Crystal  Symmetry  Theory  Result
C₁₇H₂₀N₂O  P1, no. 1  r2SCAN+rVV10  mean Bader charge (C) 0.15 e; mean Bader charge (H) 0.06 e; mean Bader charge (O) -1.25 e; mean Bader charge (N) -1.28 e
WCo₃ intermetallic  I4/mmm, no. 139  r2SCAN  mean Bader charge (W) 0.68 e; mean Bader charge (Co) -0.23 e
potassium lithium scandium phosphide (K₂LiScP₂)  Ibam, no. 72  r2SCAN+rVV10  mean Bader charge (K) 0.75 e; mean Bader charge (Li) 0.87 e; mean Bader charge (Sc) 1.64 e; mean Bader charge (P) -2.00 e
Ca3Fe2(SeO3)6  R-3c  r2SCAN+U  mean Bader charge (Ca) 1.68 e; mean Bader charge (Fe) 1.99 e; mean Bader charge (Se) 2.05 e; mean Bader charge (O) -1.18 e
HfTiTaNb intermetallic  P4mm, no. 99  r2SCAN  mean Bader charge (Hf) 0.49 e; mean Bader charge (Ti) 0.55 e; mean Bader charge (Ta) -0.62 e; mean Bader charge (Nb) -0.41 e
Tl2Ho2USe6  C2/m  r2SCAN+rVV10  mean Bader charge (Tl) 0.60 e; mean Bader charge (Ho) 1.88 e; mean Bader charge (U) 1.98 e; mean Bader charge (Se) -1.16 e
lead titanium oxide (PbTiO₃)  C2/c, no. 15  r2SCAN  mean Bader charge (Pb) 1.38 e; mean Bader charge (Ti) 2.31 e; mean Bader charge (O) -1.23 e
TaFe5Pt6  Cmmm  r2SCAN  mean Bader charge (Ta) 1.64 e; mean Bader charge (Fe) 0.69 e; mean Bader charge (Pt) -0.85 e
C₁₁H₉FN₂O₃  P-1, no. 2  r2SCAN+rVV10  mean Bader charge (C) 0.40 e; mean Bader charge (H) 0.15 e; mean Bader charge (O) -1.09 e; mean Bader charge (N) -0.91 e; mean Bader charge (F) -0.70 e
NiPdAu intermetallic  P4/nmm, no. 129  r2SCAN  mean Bader charge (Ni) 0.17 e; mean Bader charge (Pd) -0.12 e; mean Bader charge (Au) -0.05 e
yttrium palladium oxide (Y₃PdO₆)  R-3, no. 148  r2SCAN  mean Bader charge (Y) 2.22 e; mean Bader charge (Pd) 1.23 e; mean Bader charge (O) -1.31 e
LiZnP₃O₉  P2₁2₁2₁, no. 19  r2SCAN  mean Bader charge (Li) 0.92 e; mean Bader charge (Zn) 1.49 e; mean Bader charge (P) 3.88 e; mean Bader charge (O) -1.56 e
Ca₈IrPd₂ intermetallic  Cm, no. 8  r2SCAN  mean Bader charge (Ca) 1.10 e; mean Bader charge (Ir) -3.27 e; mean Bader charge (Pd) -2.76 e
Y6PdTe5  C2/m  r2SCAN+rVV10  mean Bader charge (Y) 1.68 e; mean Bader charge (Pd) -2.70 e; mean Bader charge (Te) -1.48 e
K3Ce2USe6  C2/m  r2SCAN+rVV10  mean Bader charge (K) 0.80 e; mean Bader charge (Ce) 1.80 e; mean Bader charge (U) 1.86 e; mean Bader charge (Se) -1.31 e
TaVPt₂ intermetallic  P4/mmm, no. 123  r2SCAN  mean Bader charge (Ta) 1.29 e; mean Bader charge (V) 1.01 e; mean Bader charge (Pt) -1.15 e
lanthanum palladium tin germanide (La₂Pd₃SnGe₄)  P-4m2, no. 115  r2SCAN  mean Bader charge (La) 1.57 e; mean Bader charge (Pd) -0.78 e; mean Bader charge (Sn) 0.13 e; mean Bader charge (Ge) -0.23 e
La3Ni2Ge4  C2/m  r2SCAN  mean Bader charge (La) 1.54 e; mean Bader charge (Ni) -0.60 e; mean Bader charge (Ge) -0.85 e
yttrium silver sulfide (Y₇AgS₅)  Cmcm, no. 63  r2SCAN  mean Bader charge (Ag) -2.39 e; mean Bader charge (Y) 1.59 e; mean Bader charge (S) -1.73 e
Pb4ZnTiNb2O12  Pm  r2SCAN  mean Bader charge (Pb) 1.41 e; mean Bader charge (Zn) 1.35 e; mean Bader charge (Ti) 2.30 e; mean Bader charge (Nb) 2.82 e; mean Bader charge (O) -1.24 e
Sc₄AgGa₂Al intermetallic  R-3m, no. 166  r2SCAN  mean Bader charge (Sc) 1.41 e; mean Bader charge (Ag) -1.42 e; mean Bader charge (Ga) -1.46 e; mean Bader charge (Al) -1.31 e
tantalum aluminum germanide (Ta₄AlGe)  P4/mcc, no. 124  r2SCAN  mean Bader charge (Ta) 0.43 e; mean Bader charge (Al) -0.37 e; mean Bader charge (Ge) -1.36 e
CsCaMnCl5  C2/c  r2SCAN+U+rVV10  mean Bader charge (Cs) 0.88 e; mean Bader charge (Ca) 1.61 e; mean Bader charge (Mn) 1.42 e; mean Bader charge (Cl) -0.78 e
Hg₃ZrTe₂Br₆  C2/m, no. 12  r2SCAN+rVV10  mean Bader charge (Hg) 0.34 e; mean Bader charge (Zr) 2.26 e; mean Bader charge (Te) 0.16 e; mean Bader charge (Br) -0.60 e